First-principles data

transition-state theory on rev-vdW-DF2//r²SCAN+rVV10 run on α-cristobalite SiO₂(101) at a hydroxyl coverage of 4.9 nm⁻² (one OH per silanol Si), reaction Ta-O-H* + SiCl4 → Ta-O-SiCl3* + HCl (next cycle's ligand exchange; following O-H* + TaCl5 → O-TaCl4* + HCl and then O-TaCl4* + H2O → O-TaCl3(OH)* + HCl and then O-TaCl3(OH)* + H2O → O-TaCl2(OH)2* + HCl and then O-TaCl2(OH)2* + H2O → O-TaCl(OH)3* + HCl and then O-TaCl(OH)3* + H2O → O-Ta(OH)4* + HCl; the grafted Ta is bonded to one O and one OH of the surface), cell area 1.63 nm² (remark: r2SCAN+rVV10 missed its lab check on barriers) finished: log10 reaction rate (s⁻¹ per free site, from the gas, 1 Torr, 100 °C) = -0.2, log10 reaction rate (s⁻¹ per free site, from the gas, 1 Torr, 200 °C) = 0.1, log10 reaction rate (s⁻¹ per free site, from the gas, 1 Torr, 300 °C) = 0.3, log10 reaction rate (s⁻¹ per free site, from the gas, 1 Torr, 400 °C) = 0.5, log10 k for the surface reaction of the adsorbed reactant (k in s⁻¹, 100 °C) = 6.3, log10 k for the surface reaction of the adsorbed reactant (k in s⁻¹, 200 °C) = 7.9
transition-state theory on HSE06-D3(BJ)//r²SCAN+rVV10 with a CCSD(T) cluster correction run on β-Si₃N₄(0001) with NH₂ at 6.0 × 10¹⁴ cm⁻² and NH at 6.0 × 10¹⁴ cm⁻², reaction N-H* + TiF4 → N-TiF3* + HF (first ligand exchange), cell area 1.50 nm² (remark: r2SCAN+rVV10 missed its lab check on barriers; the products lie above the transition state) finished: log10 reaction rate (s⁻¹ per free site, from the gas, 1 Torr, 300 °C) = 0.7, log10 reaction rate (s⁻¹ per free site, from the gas, 1 Torr, 400 °C) = 0.8, log10 k for the surface reaction of the adsorbed reactant (k in s⁻¹, 100 °C) = -4.7, log10 k for the surface reaction of the adsorbed reactant (k in s⁻¹, 200 °C) = -0.9, log10 k for the surface reaction of the adsorbed reactant (k in s⁻¹, 300 °C) = 1.6, log10 k for the surface reaction of the adsorbed reactant (k in s⁻¹, 400 °C) = 3.4